First-principles data

formula, system, functional, remark, energy of the initial state with respect to the neutral site plus free HCl [eV], transition-state energy relative to the isolated neutral site and gas-phase HCl [eV], "EFS − E(site⁰) − E(HCl, gas) [eV]"
O vacancy in the vicinity of the a-InGaZnO4/a-SiO2 interface (model no. 2), "5.4 Å into the amorphous SiO2 from interface 1, total charge 0, reaction: Si-Si + HCl → Si-Cl + H-Si", DFT-r2SCAN, one path at one site in one model; may include a change elsewhere in the stack; not checked against measurements, -0.17, 1.49, 0.10